Simulation summary

1. H_i in a-InGaZnO$_4$, charge -1, with H bonded to Zn at 1.78 Å, Ga at 1.80 Å, In at 2.08 Å, and 2.41 Å from the nearest O: r²SCAN (remark: a learned potential made the glass; this method's wavenumbers just missed their lab check) highest harmonic wavenumber of H 1511 cm-1, Bader charge of H -0.52 e
2. a 6-atom Co cluster on bare cubic TaN(100), distorted, lowest form found, unreacted with the surface: r2SCAN+rVV10 (remark: this method missed its lab check; the slab's magnetism may be an artefact; a soft, vacancy-free slab, unlike the real crystal; the reference is hcp Co, though this method puts fcc lower) energy per atom relative to the bulk metal 1.17 eV
3. gallium zinc oxide (amorphous, 5 Ga per 1 Zn), O atom (bonded to 2 Ga and 1 Zn; 2.60 Å from the defect) at an O vacancy holding one H (charge +1; as H on metal; the missing O was bonded to 3 Ga; nearest metals Ga at 2.0 Å, Ga at 2.4 Å, Ga at 2.5 Å, Ga at 3.1 Å and Zn at 3.5 Å): r²SCAN (remark: not checked against measurements; a learned potential made the glass; without the cell's charged background, about 0.2 eV higher per unit of positive charge; with the core hole its sign may differ) initial-state O 1s binding-energy shift (relative to its element's mean in the defect-free film) 0.03 eV, initial-state O 1s binding-energy shift (relative to the same atom without the defect) -0.02 eV
4. 4H-CSi, Cu$_\text{C}$ defect, polytype 4H, site C(k), defect charge +3, Cu off-site after relaxation, defect density 1e20 cm^-3, scattering by free carriers excluded, direction-averaged: PBEsol (partly with r2SCAN force constants) + T-matrix and Boltzmann transport (remark: the same calculation in r2SCAN missed its lab check on dopants that give free carriers; the defect's scattering is probably a little low; may not be converged in the phonon mesh; from a small supercell, whose images affect the defect strongly) lattice thermal conductivity at 300 K (with only the defect's force-constant change) 162 W/(m K)
5. bond breaking in a free WF molecule to give neutral W and F atoms: PBE0-D3(BJ)//ωB97X-D3(BJ) (remark: not checked against measurements; a ground state's spin is unsure) bond dissociation energy at 0 K 5.25 eV
6. sapphire (Al$_2$O$_3$), (F$_\text{O}$ + C$_\text{Al}$) complex, charge +2, C1 symmetry, atom: the defect's C, with 3 O as neighbours: r²SCAN on-site force constant (stiffest axis, with all other atoms held) 68.0 eV/Å², on-site force constant (middle axis, with all other atoms held) 65.7 eV/Å², on-site force constant (softest axis, with all other atoms held) 23.4 eV/Å²
7. Al adatom on the CsCl-type RhAl(211) surface with mixed Al/Rh termination, ideal bulk termination: r²SCAN (remark: not checked against measurements; this ideal face wouldn't be stable in equilibrium) Vineyard attempt frequency (across [01-1]) 18 THz, magnitude of the saddle's imaginary frequency (across [01-1]) 3.6 THz
8. GeH$_4$ on pristine rutile-type SnO$_2$(110), coverage 0.78 per nm², reacted: split into GeH3 (on O) and H (on O), 1 Ge-H bond opened: RPBE-D3//r2SCAN+rVV10 (remark: not checked against measurements; electrons probably enter the slab's conduction band, so it's sensitive to the cell and method; depends on the slab's thickness; other products may be lower) reactive adsorption energy from the gas (negative if exothermic) -2.37 eV
9. ZrF(OH)$_2$⁺ formation from gas-phase ZrF$_2$(OH)$_2$ (e⁻ + ZrF$_2$(OH)$_2$ → ZrF(OH)$_2$⁺ + F + 2e⁻): PBE0-D3(BJ)//ωB97X-D3(BJ) (remark: not checked against measurements) thermochemical threshold energy at 0 K 13.36 eV
10. As on Se's site in free-standing monolayer 2H-WSe2: HSE06 (remark: depends on the cell's size; such values missed their lab check) transition level above valence band (+1/0) -0.21 eV, transition level below conduction band (+1/0) 2.29 eV, transition level relative to the vacuum level (+1/0) -5.69 eV, transition level above valence band (0/-1) 0.52 eV, transition level below conduction band (0/-1) 1.56 eV, transition level relative to the vacuum level (0/-1) -4.96 eV
11. one Zr atom on free-standing monolayer 1H-MoSe2 with two Se vacancies, one in each face and as close as they can be: HSE06+rVV10 on r2SCAN+rVV10 geometries (remark: not checked against measurements; leaving the opening costs more) barrier to pass through the sheet from where it lands 2.05 eV
12. CH$_3$CH$_2$OH on Ru(0001) with preadsorbed ethylbenzene (1.3 molecules/nm²), 1.59 nm² cell, PhEt: ethylbenzene: optB88-vdW//rev-vdW-DF2 (remark: the same calculation in rev-vdW-DF2 missed its lab check on clean surfaces) adsorption energy (negative if bound) -0.79 eV
13. a 2-atom Ru cluster on bare TiN(100), lowest form found, unreacted with the surface: PBEsol (remark: the same calculation in r2SCAN+rVV10 missed its lab check) binding energy per atom against isolated adatoms (positive if bound) 0.56 eV, energy to detach one atom as an isolated adatom 1.13 eV, energy per atom relative to the bulk metal 2.65 eV, binding energy per atom against free atoms (positive if bound) 5.12 eV
14. H$_{12}$Si$_{108}$ model of a-Si:H with 10% H, reaction Si-Si + NH3 → Si-NH2 + H-Si of one molecule with one Si-Si bond, at one 2.48 Å bond picked for a low transition state, with the attacked Si bonded to 1 H and 3 Si, and the leaving Si to 4 Si at angles of 101°, 118° and 126° to the bond: transition-state theory on r2SCAN+rVV10 (remark: not checked against measurements; a learned potential made the glass; other bonds change too; some cells of the glass have a lower form; the highest of 2 saddles; rough, as the saddle's unstable mode wasn't resolved; no tunnelling or back reaction) log10 of the rate per bond in s⁻¹ (in equilibrium with the gas at 1 bar, 400 °C) 1.5, log10 of the rate per bond in s⁻¹ (in equilibrium with the gas at 1 bar, 900 °C) 3.5
15. amorphous indium gallium zinc oxide with an atomic ratio of In:Ga:Zn = 2:1:2, O atom (bonded to 3 In and 1 Zn at 1.89 to 2.29 Å), pristine structure from quench run 1: r2SCAN with semicore states (remark: such values missed their lab check; a learned potential made the glass; the sign means little, as η is near 1) quadrupole coupling C_Q of ¹⁷O 1.33 MHz
16. amorphous SiO2 with 4.1 OH per nm², adsorbed product of the step O-H* + BCl3 → O-BCl2* + HCl, coverage 0.69 per nm²: r2SCAN on r2SCAN+rVV10 geometries (remark: one small patch, and a learned potential made the glass; the surface is metastable, as it has a lower form; the product may have lower forms) shift of the vacuum level by the adsorbate (relative to the adsorbate-free surface) 0.34 eV
17. Si–N bond cleavage by HF together with H$_3$O⁺ in the silicon nitride cluster model Si(NH$_2$)$_3$-NHSi(NH$_2$)$_3$ in aqueous solution, reactants plus 3 explicit H2O, preformed etchant complex conc. 1 M, associative mechanism: LC-ωPBE-D3(BJ)/SMD//B3LYP-D4 (remark: this method missed its lab check) Gibbs energy of the reactant complex relative to the separated reactants (25 °C) -83.2 kJ/mol, Gibbs energy of the first transition state relative to the separated reactants (Si-F forms, 25 °C) -61.1 kJ/mol, Gibbs energy of the first intermediate relative to the separated reactants (adduct, 25 °C) -126.3 kJ/mol, Gibbs energy of the second transition state relative to the separated reactants (H transfer, 25 °C) -103.7 kJ/mol, Gibbs energy of the second intermediate relative to the separated reactants (adduct, 25 °C) -135.5 kJ/mol, Gibbs energy of the third transition state relative to the separated reactants (Si-O forms, 25 °C) -84.3 kJ/mol
18. GeSi (F$\bar{4}$3m, no. 216), primary Ge recoil, 144-atom simulation box at 0 K, individual trajectory at recoil energy 51.4 eV, 4 bonded Si neighbours, impulse along [-0.08 -1 -0.75] at 33° to the direction towards one of them, Ge atom 3.9 Å forward along the recoil axis and 0.6 Å off it: r2SCAN molecular dynamics (remark: the atoms were still rearranging at a trajectory's end) number of vacant Ge sites left 1, number of vacant Si sites left 0.00, number of atoms left out of place (interstitial, shifted or on another element's site) 7, number of atoms that took a like atom's site 1, final distance of the struck atom from its site 0.1 Å
19. B- and P-doped silica glass with B:P:Si = 3:2:14 (simulated as Si$_{28}$B$_6$P$_4$O$_{75}$), reaction B-O + HF → B-F + H-O of one molecule with one B-O bond, at the saddle point for cleavage of one representative 1.36 Å bond between the attacked B, bound to 3 O, and the leaving O, bridging 1 B and 1 Si at 127°: r2SCAN+rVV10 (remark: the glass is a bond-switching model; the attacked bond doesn't fully break) Bader charge of the attacked B 2.45 e, Bader charge of the leaving O -1.55 e, Bader charge of the molecule's F -0.77 e, Bader charge of the transferred H 0.69 e
20. Si$_3$Ge (space group P-4m2) in which B replaces 0.694% of the Si atoms (2.5×10²⁰ cm⁻³), ordered alloy, periodic array of neutral dopants, site beside 4 Si, at the undoped r2SCAN lattice, site symmetry -42m, no spin-orbit coupling: LAK on r2SCAN geometries (remark: not checked against measurements; another form is close in energy, and other methods may prefer it) Fermi level below the valence band edge (undoped host with as many holes in rigid bands) 0.143 eV, density of states at the Fermi level (undoped host with as many holes in rigid bands) 2.9e+21 per eV per cm³
21. Si (Fd$\bar{3}$m, no. 227), Ni occupying an interstitial site at a (111) extrinsic fault, charge state 0, relative to its most stable bulk site: r2SCAN (VASP) (remark: not checked against measurements) site energy (0.1 Å from the fault's middle, beside 6 Si) -0.020 eV, site energy (1.7 Å from the fault's middle, beside 6 Si) -0.118 eV, site energy (3.1 Å from the fault's middle, beside 2 Si) -0.337 eV, site energy (12.5 Å from the fault's middle, beside 6 Si) 0.000 eV
22. adlayer of Me-amd on Si-terminated MnP-type RhSi(011) (axes b < a < c), 1.58 nm² cell, Me-amd: N,N'-dimethylacetamidinate: rev-vdW-DF2 (remark: not checked against measurements) mean formation energy per adsorbate (4.4 per nm², against CH4(g), NH3(g) and H2(g)) 3.62 eV
23. the reaction H2* + Cl* → HCl* + H* on Si-terminated TiSi(210) (axes b < c < a): harmonic transition-state theory on r2SCAN+rVV10//rev-vdW-DF2 (remark: the same calculation in rev-vdW-DF2 missed its lab check on barriers) log10 of the forward rate constant in s⁻¹ (200 °C, per site at unit coverages) -1.4, log10 of the forward rate constant in s⁻¹ (300 °C, per site at unit coverages) 1.0, log10 of the forward rate constant in s⁻¹ (400 °C, per site at unit coverages) 2.7, log10 of the backward rate constant in s⁻¹ (300 °C, per site at unit coverages) 10.3
24. N dopant at the O site of amorphous Ga-Zn-O with cation ratio Ga:Zn = 2:1, site: O, original bonds: O–Ga 1.82 Å, O–Ga 1.84 Å, O–Zn 1.95 Å: HISS (remark: a learned potential made the glass; not checked against measurements, and a related check on crystals missed; one site in one model) reaction energy of filling the O vacancy (negative if favourable) (from ½N2, charge 0 when empty and -1 when filled, Fermi level at the conduction band minimum) -0.87 eV, reaction energy of filling the O vacancy (negative if favourable) (from ½N2, charge +2 when empty and -1 when filled, Fermi level at the conduction band minimum) -2.53 eV
25. reaction SiCH3* + H* → CH4* + Si* on Si-terminated C54-TiSi2(111): harmonic transition-state theory on RPBE//rev-vdW-DF2 log10 of the forward rate constant in s⁻¹ (200 °C, per site at unit coverages) -9.3, log10 of the forward rate constant in s⁻¹ (300 °C, per site at unit coverages) -5.3, log10 of the forward rate constant in s⁻¹ (400 °C, per site at unit coverages) -2.5
26. wurtzite ZnO with Ca on 8.33% of the cation sites, (0001) film at +3% biaxial strain, one quasi-random Zn44Ca4O48 cell: PBEsol (remark: not checked against measurements) longitudinal sound speed along c at open circuit 5.67 km/s
27. Ir(O)H$_2$⁺ formation from gas-phase IrO$_2$H$_2$ (e⁻ + IrO$_2$H$_2$ → Ir(O)H$_2$⁺ + O + 2e⁻): PBE0-D3(BJ)//ωB97X-D3(BJ) (remark: not checked against measurements) thermochemical threshold energy at 0 K 13.78 eV
28. fcc Al(111) under a thin melt-quenched SiC layer, layer of 43 atoms per nm², mean of 2 samples, 111 Å² surface cell: PBEsol + Boltzmann transport (remark: the same calculation in r2SCAN missed its lab check; a learned potential made the layer) diffuseness 1 - p of electron scattering (share of drift momentum lost, 0 if specular) 0.963, added resistivity times thickness per surface of a thick film 8.60 μΩ cm nm
29. Ir (Fm-3m), (211) surface: r2SCAN+rVV10//rev-vdW-DF2 (remark: not checked against measurements) work function 5.37 eV; vs experimental value: Ir (fcc (A1), Fm-3m): work function = 5.4 eV
30. wurtzite Al$_{0.67}$Sc$_{0.33}$N with Be on 12.5% of the cation sites and compensating vacancies on 4.17% of the N sites, zero stress, one Al$_{26}$Sc$_{16}$Be$_6$N$_{46}$ special quasirandom structure (SQS): r2SCAN+rVV10 (remark: not checked against measurements) lattice constant a 3.272 Å, lattice constant c 4.854 Å
31. single H-for-Si substitution in the terminating Ni/Si plane of NiSi(111), axes b < a < c, H sits at the side of the vacancy, whose formation is included: BEEF-vdW on rescaled rev-vdW-DF2 geometries (remark: the same calculation in rev-vdW-DF2 missed its lab check on pure metals) substitution energy (H taken from gaseous ½ H2, Si returned to solid Si) 0.66 eV, segregation energy (from the like site 4.9 Å deep, negative if this site is favored) -1.02 eV
32. wurtzite AlN (P6$_3$mc, no. 186), C$_\text{N}$ defect, spin-polarized, total moment 0 μB at charge state +5 and 1 μB at charge state +4, not the lowest-energy structure but a metastable one at charge state +4: HSE06 (remark: it has rearranged away from the named sites; an unsure charge correction) transition level above valence band (+5/+4) 0.41 eV, transition level below conduction band (+5/+4) 5.18 eV